| Crystal | Symmetry | Case | Method | Remark | Result | lab value |
|---|---|---|---|---|---|---|
| CaPdRhP2 | I-4m2 | using the CaPdNiP2 cell parameters | DFT (PBEsol) | - | resistivity at 300 K 22.4 μΩ cm | - |
| CoNi2AgAl4 | P4/mmm | - | SCAN | - | volume 12.4 Å³ per atom | - |
| Li2CdGeBr6 | R3 | on the lattice of Li2CdSnBr6 | DFT (r2SCAN) | - | lowest optical phonon at the zone centre (negative if imaginary) 26.04 cm⁻¹; mean electronic relative permittivity 4.314; long-wavelength refractive index (mean over directions) 2.077; birefringence (extraordinary less ordinary index) 0.022 | - |
| ordered HgSe0.25Te0.75 | P-4m2 | using the Cd4SeTe3 cell parameters | DFT (PBEsol) | - | calculated band gap 0.00 eV | - |
| CaC2 | P4_2/mnm | - | DFT (PBEsol) | - | mean electronic relative permittivity 3.822; long-wavelength refractive index (mean over directions) 1.955; birefringence (extraordinary less ordinary index) -0.071 | CaC2 (orthorhombic): size of the birefringence 0.05; CaC2 (tetragonal, I4/mmm): refractive index 1.75 (at 589 nm, 298 K) |
| BiSbIn2O6 | R3 | - | DFT-LDA | - | hole mass (harmonic mean over directions) 2.067 m_e; shear modulus (Hill average) 27.21 GPa; Young's modulus (Hill average) 74.27 GPa; highest zone-centre vibration of the computed cell 617.9 cm⁻¹; Poisson's ratio (Hill average) 0.365; longitudinal speed of sound in a polycrystal 4.068 km/s | - |
| 3R-NbS2 | - | - | rVV10 | - | density of states within about 0.4 eV of the Fermi level 0.738 states/eV per atom; highest zone-centre vibration of the computed cell 370.7 cm⁻¹ | - |
| NaAlZrO4 | I-4 | - | DFT (r2SCAN) | - | lowest optical phonon at the zone centre (negative if imaginary) 134.8 cm⁻¹ | - |
| PtAu3 | Pmmm | - | DFT (PBEsol) | - | density of states within about 0.2 eV of the Fermi level 0.386 states/eV per atom; mean Fermi velocity 7.485 10⁵ m/s; Drude plasma energy (mean over directions) 6.554 eV; resistivity times mean free path, ρλ (mean over directions) 10.59 10⁻¹⁶ Ω m² | - |
| CH4 | C2/c | - | rVV10 | - | calculated band gap 7.48 eV | - |
| Pt3Cd | P4/mmm | on the lattice of Pt3Au | rev-vdW-DF2 | - | density of states within about 0.2 eV of the Fermi level 1.118 states/eV per atom; mean Fermi velocity 3.539 10⁵ m/s | - |
| BaNa2La | P4/mmm | - | DFT (r2SCAN) | - | energy of formation 0.21 eV per atom | - |
| BaZrSi2O7 | C2 | - | r2SCAN+D3(BJ) | - | volume 13.4 Å³ per atom | - |
| Hf3VO8 | Immm | - | DFT (r2SCAN) | doubtful: the cell and its end members may not have kept one structure | energy of mixing from VO2 and HfO2 in the P42/mnm structure 55.43 meV/atom | - |
| FrYTe2 | P6_3/mmc | - | DFT (r2SCAN) | - | volume 40.6 Å³ per atom | - |
| YNi4Ge | Cmmm | - | DFT (r2SCAN) | - | volume 13.7 Å³ per atom | - |
| Y2CN2O2 | P6_3/mmc | - | DD-r2SCANH | - | calculated band gap 6.18 eV | - |
| Ti3Ag2NiGaAl2 | Amm2 | - | DFT (r2SCAN) | - | density 6.431 g/cm³; mean distance to the nearest neighbour 2.588 Å; lattice constant a 3.033 Å; lattice constant b 12.61 Å; lattice constant c 7.313 Å; mean distance from the Ag site to its 11 nearest neighbours 2.802 Å | - |
| WTiC2 | Amm2 | - | DFT (r2SCAN) | - | volume 10.6 Å³ per atom | - |
| LaPdAl | P-6m2 | - | r2SCAN+SOC | - | energy of formation -0.76 eV per atom | - |
| Ni8Ga | I4/mmm | - | PET-OMat-S (machine-learned potential) | - | shear modulus (Hill average) 80.56 GPa; Young's modulus (Hill average) 212.4 GPa; elastic constant C11 329.5 GPa; elastic constant C12 93.13 GPa; elastic constant C13 162.4 GPa; elastic constant C33 258.4 GPa | - |
| InTi5 | P-6m2 | at 10 GPa | OFR2 | - | volume 16.5 Å³ per atom | - |
| CdIn2SiAsP3 | Cm | - | DFT (PBEsol) | - | hole mass (harmonic mean over directions) 0.220 m_e; shear modulus (Hill average) 33.74 GPa; Young's modulus (Hill average) 87.25 GPa; highest zone-centre vibration of the computed cell 450.5 cm⁻¹; energy of mixing from CdIn2SiAs4 and CdIn2SiP4 in the I-42m structure 2.993 meV/atom; Poisson's ratio (Hill average) 0.293 | - |
| Na2RuI6 | R-3 | - | HISS | - | largest spin moment on one atom 1.954 μB | - |
| AlLaZnIn2 | I-4m2 | - | DFT (r2SCAN) | - | density 6.452 g/cm³; mean distance to the nearest neighbour 2.874 Å; lattice constant a 4.546 Å; lattice constant c 11.48 Å; mean distance from the Al site to its 4 nearest neighbours 2.718 Å | - |
| Be3Zn5S8 | P3m1 | - | hybrid DFT (HSE06) | - | calculated smallest direct gap 4.020 eV | - |
| HfNiGa | I4mm | - | hybrid DFT (HSE06) | - | lowest optical phonon at the zone centre (negative if imaginary) 119.4 cm⁻¹ | - |
| ordered In0.25Ga0.5Al0.25P | I-42m | - | r2SCAN+SOC | - | energy of formation -0.53 eV per atom | - |
| ordered Ba0.5Sr0.5F | R-3m | biaxially strained by +3% in the (0001) plane, cell otherwise fixed | r2SCAN+SOC | - | density of states within about 0.2 eV of the Fermi level 0.233 states/eV per atom; mean Fermi velocity 2.778 10⁵ m/s; energy relative to the unstrained cell 12.85 meV/atom; mean in-plane stress, positive in tension 2.243 GPa | - |
| Mg2STe | I-42d | - | DFT (PBEsol) | - | energy of formation -1.09 eV per atom | - |
| B2Se3 | Cmc2_1 | - | MACE-MPA-0 (machine-learned potential) | - | energy of formation -0.02 eV per atom | - |
| YCo2Zn | R3m | - | PET-OMat-S (machine-learned potential) | - | volume 17.0 Å³ per atom | - |